1. orthorhombic Zn2In2RhVO9 (space group #63): HSE06 HSE06 Raman efficiency of the most intense line above 50 cm⁻¹ 375.5 10⁻⁹ per cm and steradian, HSE06-calculated total Raman efficiency S_tot for shifts above 50 cm⁻¹ without LO lines 1335.0 10⁻⁹ per cm and steradian, area of the most intense Raman band as a percentage of the total spectral area (HSE06) 28 %, maximum phonon frequency ω_max at Γ (HSE06, no NAC) 892 1/cm
2. monoclinic KCaLa(O2)F4 (space group #8): HSE06 HSE06 Raman efficiency of the most intense line above 50 cm⁻¹ 19.7 10⁻⁹ per cm and steradian, HSE06-calculated total Raman efficiency S_tot for shifts above 50 cm⁻¹ without LO lines 80.2 10⁻⁹ per cm and steradian, area of the most intense Raman band as a percentage of the total spectral area (HSE06) 25 %, maximum phonon frequency ω_max at Γ (HSE06, no NAC) 956 1/cm